First-principles data

BiInPt5 (P4/mmm, #123) by r2SCAN meta-GGA → volume per atom 18.2 Å3/atom